Computed values

## rubidium cobalt fluoride (P4/mmm), with the lattice vectors of KCoF3
DFT-r2SCAN results
mean NN distance: 2.180 Å
mean Rb-site bond distance (CN = 12): 2.852 Å

## CsRb2Ag3BiSb (R3m)
optB88-vdW results
V/N: 34.3 Å3/atom